Experiment gives Sb2Se2Te (tetradymite type, R-3m) at ambient pressure a = 4.105 Å.
Q: What does r2SCAN+D3(BJ) give for Sb$_2$Se$_2$Te (R$\bar{3}$m) (at 3 GPa)?
A: The a-axis lattice constant is 4.052 Å, the unit cell dimension c is 28.34 Å, the mass per unit volume is 6.539 g/cm^3, the average distance from each atom to its closest neighbor is 2.845 Å, the shortest Te nearest-neighbour distance is 3.097 Å and the maximum first-shell Te–neighbour separation r$_{max}$ is 3.097 Å.

Q: What does r2SCAN meta-GGA give for TiCoSi (P$\bar{6}$2m) (+2.4% strain applied along the [11$\bar{2}$0] axis)?
A: The a-axis lattice constant is 5.988 Å, the unit cell dimension c is 3.673 Å, the mass per unit volume is 5.811 g/cm^3, the average distance from each atom to its closest neighbor is 2.400 Å, the shortest Si nearest-neighbour distance is 2.310 Å and the maximum first-shell Si–neighbour separation r$_{max}$ is 2.616 Å.

Task: estimate the MACE-MPA-0 (machine-learned potential) result for Sc$_2$InGaN$_4$ (R3m).
Answer: V/N 11 Å^3/atom

Task: estimate the OFR2 result for γ′-Ni$_4$N.
Answer: V/N 10 Å^3/atom